Simulation summary

Compound & Space group & Case & Method & Average volume per atom [Å^3/atom] \\
\hline
LaIrGe3 & I4mm & - & HSE06 hybrid DFT & 19.8 \\
Sc2NiZn & P4/mmm & - & MS0 & 17.2 \\
cubic HfFeIrIn & #216 & -1.2% equibiaxial strain in (110) & PET-MAD-S 1.6 (machine-learned potential) & 15.7 \\
CdMg3SeTe3 & R3m & at 2 GPa & SCAN+rVV10 & 30.5 \\
trigonal Ca2LaS3 & #164 & - & DFT-LDA & 22.3 \\
rhombohedral magnesium hafnate & #148 & - & PET-OMat-S (machine-learned potential) & 11.7 \\
tetragonal Mg2AgInSe4 & #121 & -1.5% equibiaxial strain in (100) & DFT (PBEsol) & 26.4 \\
orthorhombic LaFeSi3 & #42 & - & r2SCAN-L & 17.0 \\
tetragonal CaPd3Ge & #99 & - & HSE06 hybrid DFT & 18.7 \\
tetragonal Hf4AgGa & #97 & - & PET-MAD-S 1.6 (machine-learned potential) & 20.3 \\
tetragonal Sc2AlN3 & #139 & at 4.5 GPa & HSE06 hybrid DFT & 10.3 \\
orthorhombic Rh5Pt & #65 & - & SevenNet-0 (machine-learned potential) & 14.5 \\